Task: estimate the TM result for LiPrS2 (space group R-3m).
Answer: magnetic moment 0.5 μB/atom